perovskite NaVF₃ | r2SCAN+U | electron density of states mass: 0.56 m_e | effective density of conduction states at 300 K: 1.1e+19 per cm³ | distance to the next conduction band of its spin: 1.15 eV | distance to the next valence band of its spin: 0.00 eV
La₂AuGaTe₅ [Cmc2₁] | r2SCAN+rVV10 | electron density of states mass: 0.20 m_e | effective density of conduction states at 300 K: 2.3e+18 per cm³ | distance to the next conduction band: 0.72 eV | hole mass: 0.66 m_e | hole density of states mass: 1.1 m_e | effective density of valence states at 300 K: 3e+19 per cm³
Cu₂CoF₆ [Cc] | r2SCAN+U | electron density of states mass: 5.4 m_e | effective density of conduction states at 300 K: 3.1e+20 per cm³ | distance to the next conduction band of its spin: 0.08 eV | hole density of states mass: 26 m_e | effective density of valence states at 300 K: 3.3e+21 per cm³ | distance to the next valence band of its spin: 0.05 eV
Ca₃Be₆(B₃O₁₀)(BO₃)₂F [P6₃/m] | r2SCAN | electron density of states mass: 5.6 m_e | effective density of conduction states at 300 K: 3.3e+20 per cm³ | distance to the next conduction band: 0.00 eV | hole mass: 3.3 m_e | hole density of states mass: 6.1 m_e | effective density of valence states at 300 K: 3.8e+20 per cm³